crystal, symmetry, theory, result
Ta2Rh3Ir3, Pmmm, r2SCAN meta-GGA, average partial charge on tantalum by Bader partitioning 1.70 e; average partial charge on rhodium by Bader partitioning -0.40 e; average partial charge on iridium by Bader partitioning -0.73 e
C5H8O7P2S2, C2/c, r2SCAN+rVV10, electron DOS effective mass 13 m0; effective density of states in the conduction band at 300 K 1.1e+21 per cm³; E_CB2 − E_CB1 0.03 eV; hole effective mass mh* 3.2 m0; valence band DOS mass 3.4 m0; effective density of states at the valence band edge at 300 K 1.6e+20 per cm³